DFT results

r²SCAN run on a-InGaZnO4 obtained at a quenching rate of 3 K ps⁻¹, H atom (neighbours Zn at 1.69 Å (which has 3 O), In at 2.00 Å (4 O); nearest O at 2.72 and 2.73 Å) at an O vacancy holding one H (charge +1; as H on metal; the missing O was bonded to 1 In, 1 Ga and 1 Zn; nearest metals In at 1.7 Å, Ga at 2.1 Å, Zn at 2.2 Å, Zn at 2.8 Å and Ga at 3.0 Å) (remark: such values missed their lab check, which had only other elements; a learned potential made the glass; the sign means little, as η is near 1) finished: ²H quadrupolar coupling constant (C_Q) = -0.035 MHz, EFG asymmetry parameter η = 0.94